Within DFT-HSE06, Mg on Zr's site next to a vacancy of O in monoclinic ZrO2 (P21/c) (charge -1, spin 1/2, on the O site with 3 Zr at a mean 2.09 Å, about C1 symmetry) is found to have a net spin magnetization summed over all Mg sites of 0.05 electrons, a net spin magnetization summed over all O sites of 0.29 electrons and a net spin magnetization summed over all Zr sites of 0.65 electrons.
Within PBEsol on HSE06 geometries, the Na_Mg–N_O center in MgO (Fm-3m) (spin-1/2 center with charge +3 and roughly C1 symmetry) is found to have a net spin magnetization summed over all Mg sites of 0.05 electrons, a net spin magnetization summed over all N sites of 0.48 electrons, a net spin magnetization summed over all Na sites of 0.00 electrons and a net spin magnetization summed over all O sites of 0.47 electrons.